Calculated properties

According to DFT (PBEsol), ordered Mg0.5Zn0.5Al2O4 (No. 216) has a lattice constant a of 8.121 Å, a density of 4.038 g/cm³, a mean distance to the nearest neighbour of 1.928 Å, a shortest distance from Zn to its first shell of neighbours of 1.951 Å and a longest distance from Zn to its first shell of neighbours of 1.951 Å.
At the r2SCAN meta-GGA level, ordered PbS0.5Se0.5 (No. 166) (remark: doubtful: it includes the strain energy of another functional's geometry) shows a formation energy of -0.7 eV per atom.
At the DFT (PBEsol) level, ordered Zr0.5Hf0.5N (No. 123) (in the ZrTiN2 lattice) shows a bulk modulus of 386 GPa.
According to PET-OMat-S (machine-learned potential), PdCoTe4 (No. 10) has a formation energy of -0.3 eV per atom.